Computed values

DFT-PBEsol run on monoclinic GaAl2N3 (space group Cm), V_N[0] (site 1 of 6), 36-atom supercell, referenced to the pure elements finished: defect formation energy = 4.42 eV
RPBE run on monoclinic Fe4Co (space group C2/m) (remark: doubtful) finished: near-Fermi-level density of states (DOS, window half-width ≈ 0.2 eV) = 1.632 states/eV per atom
DFT (r2SCAN) run on Si5GeC4 (space group Cm) (remark: doubtful: it includes the strain energy of another functional's geometry) finished: Si3C2–Ge3C2 mixing energy (Cm endmembers as reference) = 38.68 meV/atom
DFT-PBE run on TiHfCN (space group R3m), neutral N vacancy, 28-atom cell finished: average outward relaxation of the first-neighbor shell around the defect = 0.075 angstrom, greatest distance moved by any host atom = 0.111 angstrom
DFT (LDA) run on Ga2PSb (space group P3m1) finished: near-Fermi-level density of states (DOS, window half-width ≈ 0.4 eV) = 0.067 states/eV per atom
HSE06@PBE run on orthorhombic Ge2N2O (space group Cmc2_1) finished: theoretical energy band gap = 4.26 eV
GFN1-xTB (tight binding) run on orthorhombic NbW2MoSe8 (space group Pmm2) finished: near-Fermi-level density of states (DOS, window half-width ≈ 0.4 eV) = 0.387 states/eV per atom
PBE+D3 run on trigonal ordered InSe0.5S0.5 (space group P-3m1) (remark: doubtful: it includes the strain energy of another functional's geometry) finished: ΔHf = -0.57 eV per atom
DFT (r2SCAN) run on Ir3Pt (space group P63/mmc), (0001) surface, 4.5 Å film finished: theoretical energy band gap = 0.00 eV
Stillinger-Weber (force field) run on Cd5S3Te2 (space group I-4m2), (100) surface, 8.8 Å film finished: surface formation energy = 0.72 J/m^2
HSE06@PBE run on monoclinic ordered Cd0.25Mg0.75O (space group Cm) finished: theoretical energy band gap = 3.23 eV
PBE+D3(BJ) run on trigonal ordered In0.25Ga0.75Te (space group P3m1), Cl_Te (site 2 of 4), x_Cl = 25% (remark: doubtful: the moment doesn't fit the electron count, so bands are partly filled on this k-mesh) finished: theoretical occupied-unoccupied gap = 0.000 eV
PET-OMat-S+D3(BJ) (machine-learned potential) run on stishovite (SiO2) (space group P4_2/mnm), B_Si, site fraction 1/8 finished: substitution energy = 5.19 eV
PBE+D3(BJ) run on rhombohedral Bi2Te3 (space group R-3m), V_Te[0] (3-fold site), 35-atom simulation cell finished: theoretical largest Eg near the Fermi energy = 0.419 eV, theoretical occupied-unoccupied gap = 0.419 eV; vs observed: undoped Bi2Te3 (rhombohedral, R-3m): band gap = 0.14 eV
DFT-PBEsol run on Ti3C2Ge MAX phase, Sn_Ge, x_Sn = 16.7% finished: unit-cell edge length a = 3.073 angstrom, lattice parameter c = 17.87 angstrom, mean dopant-site bond length (CN = 12) = 2.946 angstrom, per-atom volume change ΔV/V0 = 1.387 %
PET-OMat-S (machine-learned potential) run on tetragonal KCoMnAs2 (space group I-4m2), (100) surface, 3.8 Å thick layer finished: surface formation energy = 0.79 J/m^2